First-principles data

When a Pd substitutional on Ni (6-fold site) in La-Ni compound La7Ni16 [Fmm2] (1 in 32) is calculated with hybrid DFT (HSE06), the density of states within about 0.4 eV of the Fermi level is 0.392 states/eV per atom. When the (11-20) face of ordered Ga0.5Al0.5P [R-3m] (7.7 Å film) is calculated with PET-OMAD-S (machine-learned potential), the surface energy is 1.0 J/m2.